First-principles data

Crystal & System & Theory & Remark & Shortest C-W bond length between adsorbate and surface [Å] \\
\hline
CF2 adsorbate on the clean (110) surface of tungsten & not dissociated, surface concentration 0.88E14 cm-2 & vdW-DF2 & at best metastable, as a reacted form is lower in r2SCAN+rVV10 & 2.08 \\